amorphous Ga22Se78 by r2SCAN+rVV10 (remark: a learned potential made the glass) => density 4.472 g/cm³, Young's modulus 18.975 GPa, mean coordination 2.610, mean bond length 2.404 Å, formation energy -0.268 eV/atom